- Mg3Ni3MnO8 (space group R-3m): HSE06 cell volume per atom 9.7 Å³/atom
- intermetallic Ba₄Cd (space group I4/mmm): r2SCAN formation energy per atom -0.16 eV/atom
- CuPS₃ (space group P4₂/mnm): r2SCAN+rVV10 formation energy per atom -0.30 eV/atom
- chromium vanadium sulfide CrVS₃ (space group R3̄): r2SCAN cell volume per atom 17.3 Å³/atom